First-principles data

DFT (PBE) run on indium gallium phosphide (InGa₂P₃) (space group Imm2, no. 44), (010) face, 11.8 Å thick layer (remark: doubtful: it includes the strain energy of another functional's geometry) finished: surface energy per unit area = 0.70 J/m^2
PET-MAD-S 1.6 (machine-learned potential) run on alpha-Zr, (0001) face, 5.2 Å thick layer finished: surface energy per unit area = 1.64 J/m^2; vs measured: Zr (α (hcp), P63/mmc): mean surface energy = 1.9 J/m²